[hybrid DFT (HSE06)] tetragonal BaTiO3 [P4mm], interstitial As, with the pure elements as reservoirs (remark: the perfect host is probably unstable at 0 K; a lower state may be missing; an unsure finite-size correction; not checked against measurements): formation energy at the VBM for charge state +5 = -4.17 eV